LDA predicts that C₂₂H₁₂Te₄ [P1̄] (remark: doubtful) has a hole effective mass (harmonic mean over directions) of 2.512 m0.
MACE-MPA-0 (machine-learned potential) gives V₄BaO₆ [P4/mmm] an isotropic shear modulus μ (Hill approximation) of 56.64 GPa, a VRH Young's modulus of 143.7 GPa, a C11 of 154.5 GPa, a C12 of 67.76 GPa, a C13 of 70.63 GPa and a C33 of 213.9 GPa.
LDA predicts that Zn₃SSeTe [Imm2] has a theoretical minimum direct band gap of 0.886 eV.
v2-sregTM predicts that MgCd₃O₄ [Cmmm] (remark: doubtful: the gap is so narrow that the bands may be crossed or inverted) has a theoretical minimum direct band gap of 0.117 eV.
PET-OMat-S (machine-learned potential) gives Al₂In₃P₃As₂ [Cm] a volume per atom of 25.1 Å^3/atom.
PBEsol gives Pt₅Mo [P4/mmm] (fixed CrPt₅ cell) an average distance from each atom to its closest neighbor of 2.702 Å and an average Mo-site bond length (12 nearest neighbors) of 2.699 Å.
r2SCAN gives FeSi-type AlPt (uniaxial strain ∥ [110]: +1.5%, transverse dimensions constant) an average distance from each atom to its closest neighbor of 2.606 Å, a min. Pt–1NN distance of 2.602 Å and a maximum first-shell bond length around platinum of 2.652 Å.
PET-OMat-S (machine-learned potential) gives Mn₅Ba₅O₁₃ [P4/m] (remark: without LO-TO splitting) a highest-frequency Γ mode without LO–TO splitting of 473 1/cm.